Computed values

When Mo2RuB2 in P4/mbm is calculated with DFT (r2SCAN), the volume is 11.1 Å³ per atom. When Ag2FeO4 in Pnma is calculated with r2SCAN+U, the volume is 12.7 Å³ per atom. We ran DFT (r2SCAN) on SrLaMn2O6 in I4/mmm and found that its volume is 11.4 Å³ per atom. When NaIn4Br5 in Immm is calculated with r2SCAN+rVV10, the volume is 30.4 Å³ per atom. When Co4Fe5Ga3O16 in Pm is calculated with r2SCAN+U, the volume is 10.6 Å³ per atom. When Cs4Pu3O12 in C2/m is calculated with DFT (r2SCAN), the volume is 20.5 Å³ per atom. When germanium arsenide in Cm is calculated with r2SCAN+D4, the volume is 24.3 Å³ per atom. When LiRaIr in P63/mmc is calculated with DFT (r2SCAN), the volume is 24.7 Å³ per atom.